We ran PBEsol+D4 on CsRbAg2S2 in P4mm and found that its C13 is 22.00 GPa, its C33 is 39.45 GPa, its C44 is 12.01 GPa, its Poisson's ratio ν$_{H}$ in the Hill approximation is 0.290, its speed of sound (longitudinal, polycrystalline) is 3.004 km/s and its transverse elastic wave velocity in the polycrystal is 1.634 km/s.

When the lead cadmium sulfide Pb$_{6}$CdS$_{7}$ in I4/mmm, tetragonal is calculated with PBEsol, the C13 is 17.00 GPa, the C33 is 132.0 GPa, the C44 is 13.72 GPa, the Poisson's ratio ν$_{H}$ in the Hill approximation is 0.289, the speed of sound (longitudinal, polycrystalline) is 3.529 km/s and the transverse elastic wave velocity in the polycrystal is 1.923 km/s.

We ran PBEsol on Rh$_{2}$PtIn intermetallic in I4/mmm, tetragonal and found that its C13 is 189.1 GPa, its C33 is 298.6 GPa, its C44 is 111.9 GPa, its ħω_p (directional average) is 3.807 eV, its in-plane Drude plasma frequency is 3.968 eV and its mean ρ$_{0}$ × λ over crystal directions is 9.621 10⁻¹⁶ Ω m².

When the sodium barium antimonide NaBaSb in P4/nmm, tetragonal is calculated with PBEsol, the C13 is 19.11 GPa, the C33 is 38.31 GPa, the C44 is 15.93 GPa, the Poisson's ratio ν$_{H}$ in the Hill approximation is 0.248, the speed of sound (longitudinal, polycrystalline) is 3.348 km/s and the transverse elastic wave velocity in the polycrystal is 1.938 km/s.

When KMnF2Cl2 in P4/mmm is calculated with PBEsol, the C13 is 23.80 GPa, the C33 is 78.57 GPa, the C44 is 16.98 GPa, the largest on-site spin moment is 3.458 μB, the Poisson's ratio ν$_{H}$ in the Hill approximation is 0.285 and the speed of sound (longitudinal, polycrystalline) is 5.433 km/s.

We ran PBEsol on MoIr$_{2}$Zn intermetallic in P4/mmm, tetragonal and found that its C13 is 208.2 GPa, its C33 is 337.9 GPa, its C44 is 164.4 GPa, its Poisson's ratio ν$_{H}$ in the Hill approximation is 0.282, its speed of sound (longitudinal, polycrystalline) is 5.294 km/s and its transverse elastic wave velocity in the polycrystal is 2.915 km/s.

When MgAg2SnS4 in I-4 is calculated with PBEsol, the C13 is 54.60 GPa, the C33 is 72.89 GPa, the C44 is 21.18 GPa, the Poisson's ratio ν$_{H}$ in the Hill approximation is 0.383, the speed of sound (longitudinal, polycrystalline) is 4.318 km/s and the transverse elastic wave velocity in the polycrystal is 1.877 km/s.

We ran HSE06 on Br2 Ca3 I1 Sb1 in P4/mmm, tetragonal and found that its C13 is 10.99 GPa, its C33 is 75.17 GPa, its C44 is 15.05 GPa, its Poisson's ratio ν$_{H}$ in the Hill approximation is 0.235, its speed of sound (longitudinal, polycrystalline) is 3.936 km/s and its transverse elastic wave velocity in the polycrystal is 2.316 km/s.

When PtCu$_{2}$Al intermetallic in P4/mmm, tetragonal is calculated with PBEsol, the C13 is 147.8 GPa, the C33 is 237.8 GPa, the C44 is 87.35 GPa, the Poisson's ratio ν$_{H}$ in the Hill approximation is 0.341, the speed of sound (longitudinal, polycrystalline) is 4.919 km/s and the transverse elastic wave velocity in the polycrystal is 2.417 km/s.

When the copper zinc iodide Cu$_{2}$ZnI$_{4}$ in I-42m, tetragonal is calculated with GFN1-xTB (tight binding), the C13 is 14.66 GPa, the C33 is 32.51 GPa, the C44 is 15.21 GPa, the Poisson's ratio ν$_{H}$ in the Hill approximation is 0.251, the speed of sound (longitudinal, polycrystalline) is 2.645 km/s and the transverse elastic wave velocity in the polycrystal is 1.525 km/s.

We ran PBEsol on AuMgBi in P3m1 and found that its C13 is 46.42 GPa, its C33 is 44.34 GPa, its C44 is 7.08 GPa, its Poisson's ratio ν$_{H}$ in the Hill approximation is 0.418, its speed of sound (longitudinal, polycrystalline) is 2.389 km/s and its transverse elastic wave velocity in the polycrystal is 0.894 km/s.

When MoAu8 in I4/mmm is calculated with PBEsol, the C13 is 170.8 GPa, the C33 is 182.8 GPa, the C44 is 40.97 GPa, the largest on-site spin moment is 1.378 μB, the Poisson's ratio ν$_{H}$ in the Hill approximation is 0.442 and the speed of sound (longitudinal, polycrystalline) is 3.330 km/s.

When Ag1 F1 Ra1 S1 in P4/nmm, tetragonal is calculated with PBEsol, the C13 is 46.48 GPa, the C33 is 74.91 GPa, the C44 is 32.54 GPa, the Poisson's ratio ν$_{H}$ in the Hill approximation is 0.308, the speed of sound (longitudinal, polycrystalline) is 3.528 km/s and the transverse elastic wave velocity in the polycrystal is 1.858 km/s.

When WCuAl$_{2}$ intermetallic in I4/mmm, tetragonal is calculated with HSE06, the C13 is 128.3 GPa, the C33 is 207.8 GPa, the C44 is 70.20 GPa, the Poisson's ratio ν$_{H}$ in the Hill approximation is 0.326, the speed of sound (longitudinal, polycrystalline) is 5.359 km/s and the transverse elastic wave velocity in the polycrystal is 2.724 km/s.

When the rubidium potassium cadmium oxide RbKCdO$_{2}$ in I4mm, tetragonal is calculated with PBEsol, the C13 is 23.70 GPa, the C33 is 82.67 GPa, the C44 is 9.08 GPa, the Poisson's ratio ν$_{H}$ in the Hill approximation is 0.309, the speed of sound (longitudinal, polycrystalline) is 3.432 km/s and the transverse elastic wave velocity in the polycrystal is 1.803 km/s.

We ran PBEsol on BaTiN2 in I-42d and found that its C13 is 81.49 GPa, its C33 is 100.7 GPa, its C44 is 35.36 GPa, its Poisson's ratio ν$_{H}$ in the Hill approximation is 0.350, its speed of sound (longitudinal, polycrystalline) is 5.256 km/s and its transverse elastic wave velocity in the polycrystal is 2.526 km/s.